ωB97M-V//r2SCAN+rVV10 predicts that the reaction O-H* + Mo(NtBu)2(NMe2)2 → O-Mo(NtBu)2(NMe2)* + HNMe2 (Mo(NtBu)2(NMe2)2 = bis(tert-butylimido)bis(dimethylamido)molybdenum) on OH-terminated amorphous HfO₂ (6.7 OH nm⁻²) (2.39 nm² cell) (remark: r2SCAN+rVV10 missed its lab check on barriers; one patch of a glass that a learned potential made) has a reaction barrier from the adsorbed state of 0.40 eV and a transition-state energy relative to the separated reactants of -1.47 eV.